{"formula": "beta-LiAl", "sg": "Fd-3m", "case": "at 15 GPa", "xc": "LDA", "volume [Å³ per atom]": 12.6}